DFT results

α-cristobalite SiO2(101) slab with 4.9 single Si–OH groups per square nanometer of surface, reaction O-SiH(NMe2)2* + NH3 → O-Si(NH2)(NMe2)2* + H2 (co-reactant's ligand exchange; following O-H* + SiH(NMe2)3 → O-SiH(NMe2)2* + HNMe2; the grafted Si is bonded to one O of the surface), slab area 1.63 nm² per cell; HSE06-D3(BJ)//r2SCAN+rVV10 (remark: not checked against measurements; includes a rearrangement after desorption); energy cost of releasing the product molecule from the surface into the gas phase: -0.42 eV